{"formula": "Ti7CoSi8", "sg": "Pm", "xc": "MACE-MPA-0 (machine-learned potential)", "shear modulus (Hill average) [GPa]": 77.68, "Young's modulus (Hill average) [GPa]": 198.3, "Poisson's ratio (Hill average)": 0.276, "longitudinal speed of sound in a polycrystal [km/s]": 7.479, "transverse speed of sound in a polycrystal [km/s]": 4.160, "elastic Debye temperature [K]": 568.2}
{"formula": "Ag2GeLi", "sg": "Fm-3m, cubic", "xc": "r2SCAN meta-GGA", "lowest optical phonon at the zone centre (negative if imaginary) [cm⁻¹]": 91.17}